Simulation summary

ScYGe in I4/mmm, #139 / PET-OMat-S (machine-learned potential) / bulk modulus 67 GPa
MoTaHfC<sub>3</sub> in C2/c, #15, +1% uniaxial deformation along [010] / PBE / maximum first-shell bond length around carbon 2.296 angstrom / mean transverse strain ε<sub>trans</sub> -0.246 %
Pb<sub>5</sub>SiC<sub>2</sub> in P3m1, #156 / PBEsol / a 3.328 angstrom / c-axis lattice parameter 18.88 angstrom / crystal density 9.980 g/cm3 / average nearest-neighbor distance ⟨d<sub>NN</sub>⟩ 2.490 angstrom / shortest center-to-vertex distance in the C coordination polyhedron 1.436 angstrom / maximum first-shell bond length around carbon 1.436 angstrom
VLaNaO<sub>4</sub> in P4/nmm, #129 / PBE+U / magnetic moment 0.00 μB per atom
PdPt<sub>4</sub> in C2/m, #12, (001) biaxial strain, ε = +0.5% / EAM (force field) / atomic volume 15.0 Å³/atom
ordered Hg<sub>0.25</sub>Zn<sub>0.75</sub>Te in P3m1, #156 / Stillinger-Weber (force field) / bulk modulus 49 GPa
Sn3SeTe2 in P-3m1 / MS2 / atomic volume 29.4 Å³/atom
Tl2FBr in P4/mmm / PBE / effective mass of electrons 0.41 mₑ